Crystal; System; Functional; Remark; Activation barrier (from the adsorbed state) [eV]; Transition-state energy (relative to the separated reactants) [eV]; Largest barrier from a minimum on the path itself [eV]; Reaction energy (from the separated reactants to the adsorbed products) [eV]; Reaction energy (from the separated reactants to the separated products) [eV]; Desorption energy of the gaseous product [eV]
bare Cu(111); "reaction C2H5* + H2 → C2H6 + H* at a full inhibitor layer of iodoethane (bound by EtI → C2H5* + I*; 2.7 per nm²), 1.48 nm² cell"; RPBE//r2SCAN+rVV10; r2SCAN+rVV10 missed its lab check on layers' densities and losses; 0.96; 0.99; 0.56; -1.42; -1.68; -0.25